Calculations on CHCCHCCCH* → CHCCCHCC* + H* on Ru(10-11) with harmonic transition-state theory on RPBE//rev-vdW-DF2 yield a 200 °C forward rate constant, log10(k/s⁻¹) of 5.6, a 300 °C forward rate constant, log10(k/s⁻¹) of 7.0, a 400 °C forward rate constant, log10(k/s⁻¹) of 7.9 and a 300 °C reverse rate constant per site at unit coverages, log10(k/s⁻¹) of 5.1.